DFT results

## low-density amorphous structure of InGaZnO4 at 5.53 grams per cubic centimetre, Ga atom (neighbours O at 1.81, 1.85, 1.85 and 1.86 Å; nearest metal Zn at 2.69 Å; 2.07 Å from the defect) at an O vacancy (charge +2; the missing O was bonded to 3 Ga and 1 Zn; nearest metals Ga at 2.1 Å, Zn at 2.3 Å, Ga at 2.4 Å, Ga at 2.4 Å and Ga at 3.1 Å)
HSE06 ΔSCF on r2SCAN geometries results
remark: not checked against measurements; a learned potential made the glass; without the cell's charged background, about 0.2 eV higher per unit of positive charge
gallium 2p core-level binding energy minus its mean value in the film without defects: 0.60 eV